crystal; space group; system; functional; result; measured
SnPbSi4Ge6; P1; -; GGA-PBEsol; formation energy referenced to the Cm phases of SnSi2Ge3 and PbSi2Ge3 1.054 meV/atom; -
IrCoAl2; Fm-3m; -; GGA-PBEsol; volume per atom 12 Å3/atom; -
WMoTe2S2; -; sheet; optB88-vdW; electron work function 5.1 eV; -
ZnSnO3 (zinc tin trioxide); C2/m; (001) surface, slab thickness = 11.8 Å; GGA-PBEsol; calculated band gap E_g 1.6 eV; ZnSnO3 (phase not stated): band gap 3.5 eV (1e+20 carriers per cm³)